{"formula": "Ca1 Ir1 La2", "case": "film, in (11-20) orientation,, ≈8-Å-thick layer with the outermost Ca substituted by Sr, indices in the ordered crystal's lattice basis", "xc": "HSE06", "calculated energy gap [eV]": 0.00}